gas-phase dissociative ionization e⁻ + BCl2(Me-amd) → BCl2⁺ + Me-amd + 2 e⁻, Me-amd: N,N'-dimethylacetamidinato by r²SCAN-D4//ωB97X-D3(BJ) (remark: not checked against measurements) → Eth (thermochemical, 0 K) 12.41 eV
gas-phase EI fragmentation pathway V(CF3)Cl3 + e⁻ → V(CF3)Cl2 + Cl⁺ + 2e⁻ by PBE0-D3(BJ)//ωB97X-D3(BJ) (remark: not checked against measurements) → Eth (thermochemical, 0 K) 16.24 eV